First-principles data

Calculations on the 12 O atoms (those within 4 Å of the defect) at an O vacancy (charge 0; the missing O was bonded to 2 In and 1 Zn; nearest metals In at 1.8 Å, In at 1.8 Å, Zn at 2.9 Å, Zn at 3.4 Å and Ga at 3.6 Å) in amorphous InGaZnO$_4$ with r²SCAN (remark: not checked against measurements; a learned potential made the glass) yield a mean initial-state O 1s binding-energy shift (relative to the same atoms without the defect) of 0.05 eV.